## SiOCH, modeled as methylated amorphous SiO₂ with 2.8 Si-CH₃ and 1.4 OH per nm², reaction C-H* + RuO4 → C-(RuO4·H)* at a full inhibitor layer of HCOOH (bound by HCOOH + OH* → CHO2* + H2O; 1.4 per nm²), 1.45 nm² cell
ωB97M-V//r2SCAN+rVV10 results
remark: not checked against measurements; its electronic state is in doubt; one patch of a glass that a learned potential made; the slab may have a lower form
transition-state energy (relative to the separated reactants): 0.82 eV
activation barrier (from the adsorbed state): 1.36 eV
shift of the transition-state energy by the inhibitor (inhibited less uninhibited surface, each at its best site): 0.03 eV

## Zn and Hf co-doped wurtzite GaN (8.33% and 8.33% of cation sites, respectively), (0001) film at 0% biaxial strain, one quasi-random Ga40Zn4Hf4N48 cell
r2SCAN+rVV10 results
density: 6.586 g/cm³
effective polar phonon frequency (perpendicular to c): 538 cm-1
effective polar phonon frequency (along c): 474 cm-1

## oxygen vacancy with 2 incorporated hydrogen atoms near the interface of amorphous Al₂O₃ on amorphous InGaZnO₄, 0.7 Å into the amorphous InGaZnO4 from interface 2
hybrid DFT (HSE06) results
remark: one site in one model
net spin moment (charge state +2): 0.00 μB

## bare AlN(101̄0) surface, Mo atom (bonded to 2 O and 2 Cl, and to N of the surface) of intact adsorbed MoO2Cl2, coverage 1.08 per nm²
r2SCAN on r2SCAN+rVV10 geometries results
remark: partly dissociated, with a bond stretched by over 18%; at best metastable, as a reacted form is lower
Bader charge of Mo (ground state): 2.48 e

## the reaction Co(CH2CCH2)(CO)3* → Co(CO)3* + CH2CCH2* on Co(0001)
harmonic transition-state theory on RPBE//rev-vdW-DF2 results
remark: a ligand is bound by another atom than usual; the program warned about an electronic state
log10 of the backward rate constant in s⁻¹ (300 °C, per site at unit coverages): 4.8

## clean Si(001)-2×1, strained by −1.5% in its plane, reaction Ge2H6(g) → GeH3* + GeH3* (dissociative adsorption; the two halves go to facing atoms of two dimer rows) at whichever two nearby dimer atoms give the lowest path (bare Si and bare Si), 2.29 nm² cell
rev-vdW-DF2//r2SCAN+rVV10 results
remark: r2SCAN+rVV10 missed its lab check on barriers; a state with two lone dangling bonds may have a lower, spin-polarized form
activation barrier (from the adsorbed state): 0.60 eV
transition-state energy (relative to the separated reactants): -0.04 eV
reverse barrier: 1.68 eV

## gaseous Te(CF3)Cl, name: chloro(trifluoromethyl)tellurium
PBE0-D3(BJ)//ωB97X-D3(BJ) results
remark: not checked against measurements
vertical ionization energy: 9.14 eV
adiabatic ionization energy: 8.96 eV
vertical electron affinity: 1.01 eV
adiabatic electron affinity: 2.06 eV
anion vertical detachment energy: 3.55 eV

## gas-phase reaction Hf(NMe2)(OMe)3 → HfH(OMe)3 + MeN=CH2
CCSD(T)//PBE0-D3(BJ) results
remark: not checked against measurements; the saddle lies below the separated products
activation enthalpy at 298 K (one step): 177.9 kJ/mol

## N₂/Ru(0001) adsorption system
detailed balance with unit sticking on optB88-vdW//rev-vdW-DF2 results
remark: the same calculation in rev-vdW-DF2 missed its lab check on binding energies
log10 of the desorption rate constant in s⁻¹ (200 °C): 8.1
log10 of the desorption rate constant in s⁻¹ (300 °C): 9.3
log10 of the desorption rate constant in s⁻¹ (400 °C): 10.2

## H2S adsorbed on β-Si3N4(0001) with 6.0 OH and 6.0 NH per nm², coverage 0.67 per nm², intact
RPA+rSE@PBEsol//r2SCAN+rVV10 results
remark: not checked against measurements; the surface is metastable, as it has a lower form
adsorption energy (negative if bound): -0.30 eV

## monoclinic Ga₂O₃, platinum substituting for gallium, in its lowest form at each charge
DD-r2SCAN results
remark: not checked against measurements
lowest principal value of the elastic dipole (positive if it expands the crystal) (charge -1, Fermi level at the valence band top): 7.2 eV
middle principal value of the elastic dipole (positive if it expands the crystal) (charge -1, Fermi level at the valence band top): 9.5 eV
highest principal value of the elastic dipole (positive if it expands the crystal) (charge -1, Fermi level at the valence band top): 19.3 eV

## monoclinic ordered Hf₀.₅Zr₀.₅O₂ in Pc, platinum substituting for hafnium, net spin 0 μB at charge 0 and 1 μB at charge -1
hybrid DFT (HSE06) results
remark: the host also self-traps holes; such energies were too low in their lab check
vertical emission energy if radiative (hole capture at charge -1): 1.32 eV
vertical photoionization energy (hole release from charge 0): 4.73 eV